{"compound": "BiCd2Cl7", "space_group": "P2_1", "system": "(001) surface plane", "method": "r2SCAN+rVV10", "surface formation energy [J/m2]": 0.07}
{"compound": "Ba2CaRuSb3", "space_group": "P-1", "method": "DFT-r2SCAN", "D_calc [g/cc]": 5.36, "decomposition energy ΔEd (compound minus competing phases) [meV per atom]": 101, "E_coh [eV atom⁻¹]": 3.80, "total DOS at the Fermi energy [per eV per atom]": 0.18}